PBE0 run on m-HfO2, Ba–Ba complex (Ba_Hf–Ba_Hf) (remark: the host may rearrange around Ba_Hf(0)) finished: binding energy Eb (energy released on pairing) for Ba_Hf[0] + Ba_Hf[0] → (Ba_Hf–Ba_Hf)[0] = 1.98 eV